Simulation summary

delafossite AgAlO2 [R-3m] / GGA-PBEsol / calculated smallest direct gap: 2.829 eV
Ta3NbSn2Se12 [P1] / r2SCAN meta-GGA / calculated smallest direct gap: 0.299 eV
Pb3CdSe4 [Amm2], at 3 GPa / LDA (VWN) / calculated smallest direct gap: 0.587 eV
AlGa3In2As6 [C222], biaxially strained by +3% in the (001) plane / HSE06 hybrid DFT / calculated smallest direct gap: 0.730 eV / ΔE vs. the undeformed cell: 13.47 meV per atom / avg. in-plane stress (+ = tension): 2.887 GPa
WHfAg2O6 [R3] / HSE06 hybrid DFT / calculated smallest direct gap: 3.696 eV
ordered In0.75Ga0.25N [R-3m], at a pressure of 5 GPa / SCAN0 / calculated smallest direct gap: 2.680 eV
HgCd2BeMg2Te6 [Pm] / r2SCAN meta-GGA / calculated smallest direct gap: 1.543 eV
ordered Cd0.125Hg0.125Zn0.75Te [Cm], -1.5% strain applied along the [010] axis / GGA-PBEsol / calculated smallest direct gap: 0.567 eV
ordered Rb0.5K0.5NbO3 [Amm2] / rSCAN / calculated smallest direct gap: 3.208 eV
Rb2LaReN4 [I-4], at 0.5 GPa / GGA-PBEsol / calculated smallest direct gap: 1.938 eV
SnCu2Te3 [Cmc2_1], biaxially strained by -1% in the (001) plane / HSE06 hybrid DFT (remark: doubtful) / calculated smallest direct gap: 0.451 eV
LiBrF6 [R-3m] / r2SCAN meta-GGA / calculated smallest direct gap: 3.553 eV
Ca6LiNa2N3Te3 [C2/m], with the lattice vectors of Na2LiCa6N3Se3 / HSE06 hybrid DFT / calculated smallest direct gap: 1.038 eV
ZnLaPS [R-3m] / B3PW91 / calculated smallest direct gap: 1.265 eV
C6Cl2N2S4 [P2_1/c], at a pressure of 4 GPa / DD-r2SCANH / calculated smallest direct gap: 1.373 eV
Ca4ZnO5 [I4], +0.5% biaxial strain in the (001) plane / r2SCAN meta-GGA / calculated smallest direct gap: 3.799 eV